Calculated properties

| Crystal | Symmetry | System | Functional | Remark | Formation energy E_f [eV] |
|---|---|---|---|---|---|
| MgPb3SnS5 | Cm | neutral Pb interstitial, 30-atom cell, from the pure elements | optB86b-vdW | doubtful: it includes the strain energy of another functional's geometry | 2.34 |
| hexagonal VMo2NbSe8 | P-6m2 | neutral Mo monovacancy (v_Mo), 36-atom supercell, referenced to the pure elements | rVV10 | - | 4.57 |
| CaAuAl | P31m | neutral Au-on-Ca antisite, 27-atom cell, from the pure elements | LDA | doubtful: it includes the strain energy of another functional's geometry | 1.67 |
| tetragonal SnGe5N8 | I-4 | neutral Ge monovacancy (V_Ge) (site 2 of 2), 28-atom supercell, referenced to the pure elements | r²SCAN | - | 7.25 |
| tetragonal ScNb2Rh9 | P4/mmm | neutral N in an interstitial position (N_i), 48-atom supercell, referenced to the pure elements | r2SCAN+SOC | doubtful: it includes the strain energy of another functional's geometry | 0.11 |
| tetragonal BaMg2Bi2 | I4/mmm | neutral Mg monovacancy (V_Mg), 45-atom supercell, referenced to the pure elements | vdW-DF3-opt2 | doubtful: it includes the strain energy of another functional's geometry | 1.27 |
| tetragonal CdSb2 | I4_122 | neutral native Cd interstitial (Cd_i), Cd-rich limit, 24-atom supercell | vdW-DF3-opt1 | doubtful: it includes the strain energy of another functional's geometry | 0.48 |
| tetragonal Ca2Zn3Ga4Sn | P-4m2 | neutral Sn on the Ca site (Sn_Ca), 30-atom supercell, referenced to the pure elements | r²SCAN | - | 2.75 |
| tetragonal Ba2GaNbO6 | P4/mmm | neutral Ba monovacancy (V_Ba), 30-atom supercell, referenced to the pure elements | r²SCAN | - | 9.39 |
| trigonal V10Si6C | P-31m | neutral vanadium monovacancy (v_V) (site 1 of 3), 34-atom supercell, referenced to the pure elements | PET-OMAD-S (machine-learned potential) | - | 2.04 |
| rhombohedral Rb2KAu3Bi2 | R-3m | neutral native Bi interstitial (Bi_i), 32-atom supercell, referenced to the pure elements | SevenNet-0+D3(BJ) (machine-learned potential) | - | 0.50 |
| Pb4SnS5 | C2/m | neutral S vacancy (site 3 of 3), 30-atom cell, from the pure elements | rev-vdW-DF2 | doubtful: it includes the strain energy of another functional's geometry | 2.16 |